| formula | symmetry | system | method | remark | result |
|---|---|---|---|---|---|
| near-interface O vacancy with added NH, for a-HfO2 on a-In2O3 | - | 2.0 angstroms inside the HfO2 (amorphous) from interface 1 | HISS | one site in one model; the passivant doesn't stay bonded at the defect; includes a wider rearrangement of the stack; the same calculation in HSE06 missed its lab check | thermodynamic transition level ε(+4/+2) relative to the valence band maximum of amorphous In2O3 2.39 eV; thermodynamic transition level ε(+2/0) relative to the valence band maximum of amorphous In2O3 2.32 eV |
| palladium (111) surface, bare before adsorption, with 15.3 × 10¹⁴ H atoms/cm² adsorbed | - | reaction H(g) → H(surface), 0.79 nm^2 surface supercell | r2SCAN+rVV10 | this method missed its lab check; its electronic state is in doubt; r2SCAN+rVV10's magnetism here may be an artefact | mean ΔE_rxn from zero up to this coverage -2.90 eV |
| LiIrIn2 | Fm-3m | - | DFT-PBEsol | not checked against measurements | spin-summed Fermi surface area 31.7 Å⁻²; average carrier speed at the Fermi level 9.48 ×10⁵ m/s; DOS at E_F 0.365 states/(eV atom) |
| GaN | - | V_Ga-mediated Mg_Ga diffusion, path: the lowest for long-range travel within one plane, charge -4 | DFT-r2SCAN | the pair may not be bound; not checked against measurements | migration energy ΔE_m 2.20 eV |
| *CH3C(CH2)CH3 → *CH3C(CH2)CH2 + *H over Ru(10-11) | - | - | RPBE//rev-vdW-DF2 | not checked against measurements | reaction energy at infinite separation of the adsorbed species -0.38 eV |
| OH-terminated α-cristobalite SiO2(101) bearing 4.9 single Si–OH groups per square nanometer | - | C atom (in C6H18HfN3OZn; bonded to 3 H and N; one of 6 alike) of the adsorbed product of the step Zn-O-H* + Hf(NMe2)4 → Zn-O-Hf(NMe2)3* + HNMe2 (earlier: ZnMe2 binds at O-H and loses Me as CH4, then H2O replaces the grafted group's Me with OH, releasing CH4), adsorbate coverage of 0.61 per nm² | r2SCAN ΔSCF on r2SCAN+rVV10 geometries | not checked against measurements; the product may have lower forms | shift of the carbon 1s binding energy from that of carbon bonded to 3 H and one N in tetrakis(dimethylamino)hafnium vapour 0.56 eV; C 1s BE shift due to initial-state effects, relative to C with bonds to 3 H and N in Hf(NMe2)4 vapor 0.95 eV; C 1s binding-energy shift due to final-state effects, relative to carbon bonded to 3 H and N in gaseous tetrakis(dimethylamido)hafnium -0.39 eV |
| amorphous In-Ga-Zn oxide (In:Ga:Zn = 1:4:1) | - | H atom (neighbours Ga at 1.57 Å (which has 4 O); nearest O at 2.47 and 2.63 Å) at an O vacancy holding one H (charge 0; as H on metal; the missing O was bonded to 2 Ga; nearest metals Ga at 1.8 Å, Ga at 2.5 Å, Zn at 2.7 Å, Ga at 2.8 Å and Zn at 3.0 Å) | DFT-r2SCAN | not checked against measurements; a learned potential made the glass; this form is never the stable one in HSE06 | A_iso(¹H) 9 MHz; smallest-magnitude principal value of the ¹H hyperfine tensor 7.3 MHz; ¹H HFCC (intermediate-magnitude principal component) 7.6 MHz; largest-magnitude principal value of the ¹H hyperfine tensor 12.0 MHz |
| amorphous In-Ga-Zn oxide (In:Ga:Zn = 2:2:1) | - | Ga atom (bonded to 4 O at 1.80 to 1.90 Å), defect-free, quenched sample 5 | HSE06 on r2SCAN geometries | such values missed their lab check; a learned potential made the glass | ⁷¹Ga C_Q 28.5 MHz |
| gaseous Ni(MeCp)⁻ | - | triplet, anion of: (methylcyclopentadienyl)nickel | PBE0-D3(BJ)//ωB97X-D3(BJ) | the singlet is spin-contaminated, so the true gap is probably about twice this; a ground state's spin is unsure | singlet energy relative to the triplet (without ZPE) 0.12 eV |
| clean tungsten (110) surface | - | reaction Mo(NMe2)4 → Mo(NMe2)3* + NMe2* (Mo(NMe2)4 = tetrakis(dimethylamido)molybdenum) at a full inhibitor layer of (dimethylamino)trimethylsilane (bound by SiMe3(NMe2) → SiC5H14N* + ½ H2; 2.0 per nm²), simulation cell cross-section 1.48 nm² | optB88-vdW//r2SCAN+rVV10 | not checked against measurements; a product has no bond to the surface, and might desorb; the inhibitors move aside, over an unknown barrier | energy change of reaction from isolated reactants to adsorbed products 0.44 eV |
| isolated system of one neutral potassium atom and one neutral molybdenum atom | - | lowest electronic state found, relative to the separated-atom limit | scalar-relativistic ωB97M-V | not checked against measurements | interaction energy at a separation of 0.25 Å 8528.0 eV; interaction energy at a separation of 0.3 Å 5642.0 eV; interaction energy at a separation of 0.35 Å 3922.5 eV; interaction energy at a separation of 0.4 Å 2716.8 eV; interaction energy at a separation of 0.45 Å 1942.1 eV; interaction energy at a separation of 0.5 Å 1433.0 eV |
| near-surface diffusion of atomic N into the Mo(110) slab | - | N_ads → N_sub for the weakest-bound of 3 adatoms per cell (5.3 atoms nm⁻²), minimum-energy sites, subsurface site taken within the first 2.15 Å, coadsorbates staying on the surface | r2SCAN+rVV10 on rescaled rev-vdW-DF2 geometries | not checked against measurements | overall barrier height excluding zero-point energy 2.31 eV |
| ZnInGaO4 | R3m | Na-for-Ga substitution, ordered structure, -2 charge state, defect concentration 1×10²⁰ cm⁻³, 300 K, RTA, electron-phonon scattering neglected | HSE06 (partly with r2SCAN force constants) + T-matrix and Boltzmann transport | the same calculation in r2SCAN missed its lab check on dopants that give free carriers; the defect's scattering is probably a little low; the real, disordered material conducts heat much less well | frequency below which phonons contribute 50% of κ_L 1.6 THz; phonon MFP Λ at κ_cum/κ_L = 50% 200 nm |
| oxygen vacancy near the HfSiO4/Si(001) interface | - | depth 0.4 Å in a-HfSiO4 from interface 1, top Si(001) face/HfSiO4, site bound to 1 Si and 1 Hf | HISS | one site in one model; a metastable level in HSE06; the same calculation in HSE06 missed its lab check | defect level (+1/0) above E_V of silicon 0.15 eV |
| (22-43)[1-100] symmetric tilt grain boundary in hcp Os | - | - | RPBE | the same calculation in r2SCAN missed its lab check | GBE (grain boundary energy) 2.468 J m-2 |
| wurtzite GaN containing 6.25 at.% boron relative to total cations | - | fully relaxed, single Ga45B3N48 SQS, single domain | DFT (LDA) | not checked against measurements | elastic stiffness constant C11 382 GPa; elastic stiffness constant C12 141 GPa; elastic stiffness constant C13 103 GPa; elastic stiffness constant C33 425 GPa; elastic stiffness constant C44 102 GPa |
| SiMe3Cl adsorbed on hydroxylated monoclinic HfO2(-111), with 2.3 terminal OH and 2.3 bridging OH per nm² | - | coverage 0.76 per nm², reacted: split into SiC3H9 (on O) and Cl (on Hf), 1 Si-Cl bond opened | HSE06-D3//r2SCAN+rVV10 | not checked against measurements; other products may be lower | reactive adsorption energy from the gas (negative if exothermic) -2.00 eV |
| free-standing fluorite-type CeO2 (Fm-3m) nanosheet with (110) faces and 12 cation layers | - | clean slab | r2SCAN+rVV10 | not checked against measurements | σ_surf along the 5.43 Å cell vector (tension-positive convention) -0.64 N/m; surface stress in the in-plane direction orthogonal to the 5.43 Å edge of the surface cell (positive values tensile) 3.47 N/m; magnitude of the surface stress f_xy (x along the 5.43 Å cell edge) 0.01 N/m |
| gaseous CrCl4 | - | name: chromium tetrachloride | PBE0-D3(BJ)//ωB97X-D3(BJ) | not checked against measurements | first vertical ionization energy 10.47 eV; adiabatic IP 10.33 eV; vertical EA 3.29 eV; electron affinity (adiabatic) 4.02 eV; VDE of the anion 4.64 eV |
| (In, La)-codoped w-AlN with In on 12.5% and La on 12.5% of cation sites | - | fully relaxed, single Al36In6La6N48 SQS, single domain | DFT (LDA) | not checked against measurements | piezoelectric tensor element e33 1.67 C m⁻²; piezoelectric tensor element e31 -0.68 C m⁻²; piezoelectric tensor element e15 -0.58 C m⁻²; clamped-film piezoelectric coefficient e31,f -1.32 C m⁻² |
| thermal ALD of IrAl on Al/Ir-terminated IrAl(110) from Ir(acac)(CO)2, then AlH3(N(CH3)3) | - | doses: 10 Pa for 2 s then 100 Pa for 10 s, with 5 s purges, acac: acetylacetonate | a mean-field microkinetic model on optB88-vdW//rev-vdW-DF2 (worse than guessing on published processes) | this model missed its lab check; growth from the precursor alone may be false; the model has no sink for the precursor's carbon, so any that stays limits growth; the cycles deposit an excess of the co-reactant's metal, off the film's composition, with solid AlN favoured; the co-reactant alone keeps depositing its own metal | net areal density of Al atoms added per cycle at 400 °C 1.1e+07 atoms/nm²; net areal density of Ir atoms added per cycle at 400 °C 2.3 atoms/nm² |
| amorphous Si3N4 with 4.3 NH2 and 4.3 NH per 100 Å² of surface | - | Mo(CO)6 adsorbed on a full inhibitor layer of 2,2,6,6-tetramethyl-3,5-heptanedione (enol) (bound by Hthd + NH2* → C11H19O2* + NH3; 1.7 per nm²), less one molecule per cell,, simulation cell cross-section 1.16 nm² | transition-state theory on optB88-vdW//r2SCAN+rVV10 | not checked against measurements; one patch of a glass that a learned potential made; the reference layer relaxed to a lower form; the slab has a lower form; with estimated vibrations | Arrhenius E_des for intact molecular desorption at 250 °C 0.73 eV; log10(k_des/s⁻¹) for molecular desorption at 150 °C 7.7; log10(k_des/s⁻¹) for molecular desorption at 250 °C 9.4; log10(k_des/s⁻¹) for molecular desorption at 350 °C 10.5 |
| NMe3 adsorbed on fluorinated α-Al2O3(0001), with 15.3 bridging F per nm² | - | molecular adsorption, coverage 0.73 nm⁻² | r2SCAN+rVV10 | - | sum of the net atomic Bader charges over the adsorbate 0.04 e; VL shift upon adsorption -0.26 eV |
| gas-phase reaction SnH3(OMe) → SnH4 + HCHO | - | - | r2SCAN-D4//PBE0-D3(BJ) | not checked against measurements | ΔH(298 K) of reaction 104.8 kJ/mol |